| formula | system | method | remark | result |
|---|---|---|---|---|
| bilayer of GaSe-type GaInS2 (S-Ga-In-S from the bottom) on HfSe2 in AbC CbbC stacking | stacking listed bottom to top, anions in uppercase, layers strained to a common in-plane lattice constant | HSE06-D3(BJ) on r²SCAN+rVV10 geometries | not checked against measurements; sensitive to the layer spacing, which this method didn't relax | energy relative to AbC AccA stacking 112.90 meV per unit cell |
| bilayer of GaSe-type Ga2SeTe (Te-Ga-Ga-Se from the bottom) on ZrSe2 midway between AbC AccA and AbC BaaB stacking | stacking listed bottom to top, anions in uppercase, layers strained to a common in-plane lattice constant | rev-vdW-DF2 | not checked against measurements; rough, as the gap is nearly or fully closed; sensitive to the choice of valence shells | energy relative to AbC AccA stacking 26.87 meV per unit cell; vertical distance between the nearest atomic planes of adjacent layers 3.351 Å |
| a bilayer of GaSe-type GaInS2 (S-In-Ga-S from the bottom) on ZrS2 with its upper layer shifted 5/12 of the cell's long diagonal from AbC CbbC stacking | sites lettered from the bottom, anions in capitals, strained to a common lattice, AbC AccA is at 1/3 | r²SCAN+rVV10 | not checked against measurements | energy relative to AbC AccA stacking 9.23 meV per unit cell; vertical distance between the nearest atomic planes of adjacent layers 3.103 Å; potential step (top vacuum minus bottom vacuum) 427.7 mV |
| a bilayer of GaSe-type Ga2SeTe (Se-Ga-Ga-Te from the bottom) on SnSe2 in AbC BaaB stacking | sites lettered from the bottom, anions in capitals, strained to a common lattice | optB86b-vdW | not checked against measurements; rough, as the gap is nearly or fully closed; sensitive to the choice of valence shells | energy relative to AbC AccA stacking 0.05 meV per unit cell; vertical distance between the nearest atomic planes of adjacent layers 3.048 Å |
| bilayer of GaSe-type GaInS2 (S-In-Ga-S from the bottom) on SnS2 in AbC CbbC stacking | stacking listed bottom to top, anions in uppercase, layers strained to a common in-plane lattice constant | optB86b-vdW | not checked against measurements | energy relative to AbC AccA stacking 76.42 meV per unit cell; vertical distance between the nearest atomic planes of adjacent layers 3.645 Å; potential step (top vacuum minus bottom vacuum) 364.0 mV |
| bilayer of GaSe-type GaInSe2 (Se-In-Ga-Se from the bottom) on ZrSe2 in AbC BaaB stacking | stacking listed bottom to top, anions in uppercase, layers strained to a common in-plane lattice constant | LDA | not checked against measurements | energy relative to AbC AccA stacking 25.14 meV per unit cell; vertical distance between the nearest atomic planes of adjacent layers 2.997 Å; potential step (top vacuum minus bottom vacuum) 234.0 mV; interlayer shear frequency ω<sub>S</sub> in the rigid-layer model 9.8 1/cm; LB mode frequency (rigid-layer approximation) 28.0 1/cm |
| an antiparallel bilayer of GaSe-type AlSe on ZrS2 midway between AbC AccA and AbC BaaB stacking | sites lettered from the bottom, anions in capitals, strained to a common lattice | rev-vdW-DF2 | not checked against measurements; sensitive to the choice of valence shells | energy relative to AbC AccA stacking 19.68 meV per unit cell; vertical distance between the nearest atomic planes of adjacent layers 3.207 Å |
| antiparallel bilayer of GaSe-type AlS on HfS2 midway between AbC AccA and AbC BaaB stacking | stacking listed bottom to top, anions in uppercase, layers strained to a common in-plane lattice constant | rev-vdW-DF2 | not checked against measurements | energy relative to AbC AccA stacking 18.26 meV per unit cell; vertical distance between the nearest atomic planes of adjacent layers 3.177 Å; potential step (top vacuum minus bottom vacuum) 56.0 mV |
| an antiparallel bilayer of GaSe-type InS on ZrSe2 in AbC BaaB stacking | sites lettered from the bottom, anions in capitals, strained to a common lattice | LDA | not checked against measurements | energy relative to AbC AccA stacking 20.64 meV per unit cell; vertical distance between the nearest atomic planes of adjacent layers 2.930 Å; potential step (top vacuum minus bottom vacuum) -97.2 mV; interlayer shear frequency ω<sub>S</sub> in the rigid-layer model 11.7 1/cm; LB mode frequency (rigid-layer approximation) 28.9 1/cm |